First-principles data

The reaction H* + H* → H2(g) (recombinative desorption) with one atom from each of two neighbouring top atoms that aren't dimerised (SiH-H and SiH-H) on H/Si(001)-(2×1) with ε∥ = +1.5% (2.44 nm² cell) was studied in transition-state theory on HSE06-D3(BJ)//r2SCAN+rVV10 (remark: r2SCAN+rVV10 missed its lab check on barriers; a lower path may exist), where its log10 of the rate constant of crossing the barrier in s⁻¹ (400 °C) equals -4.4, its log10 of the rate constant of crossing the barrier in s⁻¹ (600 °C) equals 0.2, its log10 of the rate constant of crossing the barrier in s⁻¹ (800 °C) equals 3.1 and its log10 of the rate constant of crossing the barrier in s⁻¹ (1000 °C) equals 5.1.

Within transition-state theory on ωB97M-V//r2SCAN+rVV10, the reaction O-H* + O-Hf(NEt2)3* → (O)2Hf(NEt2)2* + HNEt2 (later ligand exchange; following O-H* + Hf(NEt2)4 → O-Hf(NEt2)3* + HNEt2; the grafted Hf is bonded to one O of the surface) on amorphous SiO2 with 4.1 OH per nm² (1.45 nm² cell) (remark: r2SCAN+rVV10 missed its lab check on barriers; may be largely strain; one patch of a glass that a learned potential made) is found to have a log10 of the rate constant of crossing the barrier in s⁻¹ (100 °C) of 11.2, a log10 of the rate constant of crossing the barrier in s⁻¹ (200 °C) of 11.5, a log10 of the rate constant of crossing the barrier in s⁻¹ (300 °C) of 11.7 and a log10 of the rate constant of crossing the barrier in s⁻¹ (400 °C) of 11.8.